First-principles data

[r²SCAN+rVV10 with HSE06 band edges] R-3m LiCoO2(10-14) on F-43m AlSb(110): valence band offset ΔEv (positive if lower in AlSb) = -1.90 eV, conduction band offset ΔEc (positive if lower in AlSb) = 0.80 eV
[r²SCAN+rVV10 with HSE06 band edges] enargite Cu₃AsS₄(110)/tetragonal ScVO₄(110) junction: valence band offset ΔEv (positive if lower in ScVO₄) = 3.18 eV, conduction band offset ΔEc (positive if lower in ScVO₄) = 0.01 eV
[r²SCAN+rVV10 with HSE06 band edges] M-LiTa₃O₈(010)/tetragonal Cs₂HgO₂(001) junction: valence band offset ΔEv (positive if lower in Cs₂HgO₂) = -3.77 eV, conduction band offset ΔEc (positive if lower in Cs₂HgO₂) = -2.28 eV
[r²SCAN+rVV10 with HSE06 band edges] trigonal La₂O₂S(0001)/trigonal HfS₂(0001) junction: valence band offset ΔEv (positive if lower in HfS₂) = 1.02 eV, conduction band offset ΔEc (positive if lower in HfS₂) = 3.26 eV
[r²SCAN+rVV10] P-4m2 AlGaAs2(001) [zincblende (100)] on I-42d CdSnP2(100), fit 4 (remark: not checked against measurements): valence band offset ΔEv (positive if lower in CdSnP₂) = 0.07 eV, conduction band offset ΔEc (positive if lower in CdSnP₂) = 0.60 eV
[r²SCAN+rVV10 with HSE06 band edges] Fm-3m SrO(100) on P21/m PbTi3O7(100): valence band offset ΔEv (positive if lower in PbTi₃O₇) = -0.19 eV, conduction band offset ΔEc (positive if lower in PbTi₃O₇) = 1.30 eV
[r²SCAN+rVV10 with HSE06 band edges] rhombohedral LiCoO₂(10-14)/tetragonal CdZnTe₂(001) [zincblende (100)] junction: valence band offset ΔEv (positive if lower in CdZnTe₂) = -2.03 eV, conduction band offset ΔEc (positive if lower in CdZnTe₂) = 0.69 eV
[r²SCAN+rVV10 with HSE06 band edges] F-43m GaAs(110) on P-1 Ca2V2O7(001): valence band offset ΔEv (positive if lower in Ca₂V₂O₇) = 3.56 eV, conduction band offset ΔEc (positive if lower in Ca₂V₂O₇) = 0.36 eV
[r²SCAN+rVV10 with HSE06 band edges] Pna21 CdP2(100) on P-43m Cu3TaTe4(100): valence band offset ΔEv (positive if lower in Cu₃TaTe₄) = 0.11 eV, conduction band offset ΔEc (positive if lower in Cu₃TaTe₄) = 0.59 eV
[r²SCAN+rVV10 with HSE06 band edges] monoclinic MgWO₄(010)/hexagonal BaNiO₃(11-20) junction: valence band offset ΔEv (positive if lower in BaNiO₃) = -0.17 eV, conduction band offset ΔEc (positive if lower in BaNiO₃) = 1.45 eV
[r²SCAN+rVV10 with HSE06 band edges] orthorhombic Ta₃N₅(001)/β-Ba₂TiO₄(10-1) junction: valence band offset ΔEv (positive if lower in Ba₂TiO₄) = 0.95 eV, conduction band offset ΔEc (positive if lower in Ba₂TiO₄) = -2.58 eV
[r²SCAN+rVV10 with dielectric-dependent hybrid r²SCAN band edges] chalcopyrite AgGaTe₂(103)/tetragonal AgInSe₂(103) junction, coincidence cell 3 (remark: not checked against measurements): valence band offset ΔEv (positive if lower in AgInSe₂) = 0.57 eV, conduction band offset ΔEc (positive if lower in AgInSe₂) = 0.68 eV